Calculated properties

Fe₃Rh₄Ir in Pmma
functional: r²SCAN
magnetic moment: 0.0 μB/atom

NaZr2F8 in C2/m
functional: r²SCAN
magnetic moment: 0.1 μB/atom

Sc₃Ag₄ in I4/mmm
functional: r²SCAN
magnetic moment: 0.0 μB/atom

Sr₃FeScO₆ in R-3c
functional: r2SCAN+U
magnetic moment: 0.0 μB/atom